First-principles data

Compound & Symmetry & System & Method & Remark & Surface energy [J/m²] \\
\hline
(100)-oriented half-Heusler LuNiBi surface & - & without spin polarization & r2SCAN & - & 1.28 \\
Mg-Zn-Ga compound Mg2ZnGa4 & I4/mmm & (100) face & r2SCAN & - & 0.84 \\
scandium magnesium carbide Sc3MgC & Pm-3m & (111) face & LDA & - & 1.69 \\
(010)-oriented CsRbIr2Ta2O12 surface & Imm2 & - & r2SCAN & - & 0.88 \\
(211)-oriented LaGaGeO5 surface & Pbam & - & r2SCAN & - & 1.11 \\
(121)-oriented Ag2MgSiTe4 surface & I-4 & - & r²SCAN+rVV10 & may be polar & 0.47 \\
titanium osmium phosphide TiOsP & P-62m & (10-11) face & r²SCAN+rVV10 & - & 2.26 \\
lithium thorium antimonide LiThSb2 & Pbcm & (111) face & r²SCAN+rVV10 & - & 0.96 \\